PBEsol on HSE06 geometries gives Ba_Hf–Ti_Hf in monoclinic HfO2 (P2_1/c) (charge -3, spin 1/2, about C1 symmetry, nucleus: Ti with 6 O at 1.83 to 2.24 Å, part of the defect and with the most spin) a N↑ − N↓ in the atom's Voronoi cell of 0.821 electrons.
DD-PBE0 on HSE06 geometries predicts that the point defect Rh_Ga in beta-Ga2O3 (C2/m) (charge +2, spin 1, on the Ga site with 6 O at a mean 2.00 Å, about Cs symmetry, nucleus: Ga with 4 O at 1.81 to 1.91 Å, 3.38 Å from the atom with the most spin, mean of 2 alike) (remark: the isotropic part lacks core polarization) has a Fermi contact term for ⁶⁹Ga of -11.0 MHz and an anisotropic part (A∥ − a_iso)/2 of the ⁶⁹Ga hyperfine interaction of 1.19 MHz.
HSE06 + one-dimensional multiphonon theory gives P on C's site next to interstitial C in 4H-SiC (P63mc) (on the quasi-cubic site of C, net spin 1 μB at charge +2 and 0 μB at charge +1, in a metastable form at charge +1) (remark: the pair isn't bound at some charges; such values missed their lab check badly, and real capture can be far faster) a direct non-radiative multiphonon capture cross-section for holes at 300 K, defect initially in charge state +1 of 4.7e-19 cm², a direct non-radiative multiphonon capture cross-section for holes at 150 K, defect initially in charge state +1 of 5.1e-20 cm², a direct non-radiative multiphonon capture cross-section for holes at 450 K, defect initially in charge state +1 of 1.6e-18 cm², a hole capture coefficient C_p at 300 K by direct multiphonon capture, initial charge state +1 of 4.3e-12 cm³/s and an E_a(σ_p) near 300 K, q = +1 before capture of 0.08 eV.
r2SCAN ΔSCF on HSE06 geometries gives an Al atom (bonded to 4 O at 1.79 to 1.96 Å and 1 S at 2.29 Å; bonded to the added S; 2.2 Å into the amorphous Al2O3 from the interface) at an O vacancy with added S (charge 0; 0.1 Å into the amorphous Al2O3 from the interface) in a stack of a-Al2O3/a-InGaZn4O7 stack (remark: atoms' shifts narrowly missed their lab check; one small model of the interface; includes a wider rearrangement of the stack; the frozen core made Al's shifts 12% off in test molecules) an Al 2p chemical shift relative to the same atom in the absence of the defect of -0.35 eV.